First-principles data

- Al(C₂H₅)₃Cl* → Al(C₂H₅)₃* + Cl* step on the Al-terminated γ-TiAl(110) slab: r²SCAN+rVV10//rev-vdW-DF2 (remark: the same calculation in rev-vdW-DF2 missed its lab check; only an estimate, as no saddle converged; the slab's lower magnetic state isn't used) activation energy from the adsorbed reactant 0.60 eV
- dissociation of adsorbed BCl into adsorbed B and Cl on Mo(111): RPBE//rev-vdW-DF2 (remark: the saddle has no imaginary mode on a rigid slab; the saddle is mainly another motion than the bond's breaking) activation energy from the adsorbed reactant 0.05 eV
- dissociation of adsorbed cyclo[CCH(O)CH₂CH₂CHCH] into cyclo[CCH(O)CH₂CHCHCH]* and H* on Ru(101̄1): optB88-vdW//rev-vdW-DF2 (remark: the same calculation in rev-vdW-DF2 missed its lab check) activation energy from the adsorbed reactant 0.38 eV
- elementary step CH₂CCHC* + * → CHCCHC* + H* on Rh(111): optB88-vdW//rev-vdW-DF2 (remark: the same calculation in rev-vdW-DF2 missed its lab check) activation energy from the adsorbed reactant 0.85 eV
- reaction Ta(N(CH3)2)3(NH2)* → Ta(N(CH3)2)3* + NH2* on N-terminated ε-TaN(10-11): r²SCAN+rVV10//rev-vdW-DF2 (remark: the same calculation in rev-vdW-DF2 missed its lab check; a much lower path may exist) activation energy from the adsorbed reactant 1.44 eV
- dissociation of cyclo[CH(SiCl₃)CHCHCHCH]* into cyclo[CH(SiCl₂)CHCHCHCH]* and Cl* on the Si-terminated IrSi(011) surface (axes b < a < c): RPBE//rev-vdW-DF2 (remark: the barrier may be too low, as DFT didn't follow the whole path) activation energy from the adsorbed reactant 1.94 eV, energy of the activated complex relative to the reactant in the gas phase 1.43 eV
- decomposition of chemisorbed or physisorbed CH₃Br to surface-bound CH₃ and Br on N/Ti-terminated TiN(100): rev-vdW-DF2 (remark: this method missed its lab check) activation energy from the adsorbed reactant 0.36 eV, energy of the activated complex relative to the reactant in the gas phase -0.13 eV
- decomposition of CH₃* into CH₂* and H* over Ni/Si-terminated NiSi(010) (lattice constants ordered b < a < c): RPBE//rev-vdW-DF2 activation energy from the adsorbed reactant 1.55 eV